Compound & Symmetry & Case & Theory & Remark & Result \\
\hline
amorphous SiO$_{2}$ with surface densities of 2.1 OSi(CH3)3 and 2.1 OH per nm² & - & O atom (in C5H8O2; bonded to H and C; donating an H bond to O) of reacted acetylacetone (enol) (turned into C6H11O2 (with CH3 from the slab, on Si)), surface coverage 0.69 nm⁻² & r2SCAN on r2SCAN+rVV10 geometries & one small patch, and a learned potential made the glass; the surface is metastable, as it has a lower form; other products may be lower & Bader charge of O (ground state) -1.26 e; Bader charge of O (with the core hole, counting its charge) -0.74 e; adsorbate's gain of Bader electrons with the core hole (which overstates the charge transfer) 0.14 \\
a Ge dangling bond (backed by two Si and one Ge) near the interface of SiO2 on relaxed Si0.75Ge0.25(001) & - & 0.9 Å into the Si0.75Ge0.25 from interface 1, total charge 0, reaction: Ge• + HF → Ge-F + H & DFT (r2SCAN) & one path at one site in one model; the released atom ends up bonded, not free; not checked against measurements & forward barrier 1.26 eV \\
cubic indium phosphide & F$\bar{4}$3m, #216 & Mg$_\text{In}$-N$_\text{P}$, charge -1, C3v symmetry, local vibrational mode: the highest of 4, mainly a stretch of Mg-N & RPBE at r2SCAN's lattice & - & harmonic wavenumber (64-site cell, one k-point) 464 cm-1 \\
monoclinic hafnia & P2$_{1}$/c, #14 & Os$_\text{Hf}$, charge +3, spin 1/2, about C1 symmetry, nucleus: Hf with 7 O at 2.03 to 2.27 Å, 3.46 Å from the atom with the most spin & hybrid DFT (HSE06) & hardly checked against measurements for such a metal; the isotropic part lacks core polarization & principal ¹⁷⁷Hf hyperfine value (smallest in size) 13.8 MHz; principal ¹⁷⁷Hf hyperfine value (middle in size) 14.2 MHz; principal ¹⁷⁷Hf hyperfine value (largest in size) 19.7 MHz \\
Ti-decorated Σ9 [1$\bar{1}$0] (221) symmetrical tilt GB in CsCl-type RuAl (Ti on Al sites) & - & GB solute coverage = 3.75 atoms nm⁻² & DFT (r2SCAN) & the solute's site lies off the boundary plane & shortest Ti-Ru distance 2.54 Å; shortest Ti-Al distance 2.93 Å; Bader charge of the Ti solute 1.49 e; expansion normal to the boundary, relative to the clean one 0.04 Å \\
HfSiO4 & I41/amd & P on Si's site next to interstitial H, charge -2, atom: P with 3 O at 1.57 to 1.60 Å and 1 Si at 2.30 Å, part of the defect & HSE06 ΔSCF on r2SCAN geometries & such values missed their lab check, which had only other elements & core-level P 2p binding-energy shift (relative to P on Si's site at charge +1) -3.04 eV \\
initially bare Mo(211), after adsorbing 12.4 S per nm² & - & 0.97 nm² cell & r2SCAN+rVV10 & a rebuilt layer, which a real surface needn't reach; from a provisional projection; r2SCAN+rVV10's magnetism here may be an artefact & mean S-Mo ICOHP (added S bonded to 4 Mo) -2.81 eV; mean S-Mo bond order ICOBI (added S bonded to 4 Mo) 0.46 \\
C$_{2}$H$_{6}$* → 2 CH$_{3}$* on Al-terminated NiAl(100) & - & - & r2SCAN+rVV10//rev-vdW-DF2 & not checked against measurements & reaction energy (each species adsorbed separately) -1.16 eV \\
wurtzite gallium nitride & P6$_{3}$mc, #186 & Ca$_\text{Ga}$-P$_\text{N}$, net spin moment: 1 μB for charge +2, 0 μB for charge +1, metastable defect configuration for charge +1 & HISS & it has rearranged away from the named sites; one charge is never the lowest (negative U); such barriers missed their lab check, and real ones can be far lower & classical capture barrier from the configuration-coordinate curves (electron capture at charge +2) 1.51 eV; Marcus capture barrier (electron capture at charge +2) 1.28 eV; Marcus capture barrier (hole capture at charge +1) 0.02 eV \\
Ti-doped 3C-SiC (F-43m) with 3.12% of the Si sites substituted (1.5×10²¹ cm⁻³) & - & neutral dopants on a regular lattice, r2SCAN cell of the dopant-free crystal, SOC off & HSE06 on r2SCAN geometries & not checked against measurements & mean energy of the second-lowest Ti d level in the conduction band (above the valence band edge) 4.33 eV; bottom of the second-lowest Ti d level in the conduction band (above the valence band edge) 4.18 eV; top of the second-lowest Ti d level in the conduction band (above the valence band edge) 4.41 eV; filling of the second-lowest Ti d level in the conduction band 0.0 %; share on Ti of the second-lowest Ti d level in the conduction band 42 % \\
bare a-Al$_{2}$O$_{3}$ & - & C atom (bonded to 3 H and C) of intact adsorbed EtOH, surface coverage 0.90 nm⁻² & PBEsol ΔSCF on r2SCAN+rVV10 geometries & one small patch, and a learned potential made the glass; at best metastable, as a reacted form is lower & core-level C 1s binding energy (from the vacuum level of the adsorbate-free surface, calibrated to one measured line) 291.16 eV \\
the reaction Ir(MeCp)(cod)* → Ir(cyclo[C(CH2)CHCHCHCH])(cod)* + H* on Ir(100) & - & cod: 1,5-cyclooctadiene & harmonic transition-state theory on RPBE//rev-vdW-DF2 & - & log10 of the forward rate constant in s⁻¹ (200 °C) 7.1; log10 of the forward rate constant in s⁻¹ (300 °C) 8.1; log10 of the forward rate constant in s⁻¹ (400 °C) 8.8; log10 of the reaction probability per collision from the gas (300 °C) -10.9 \\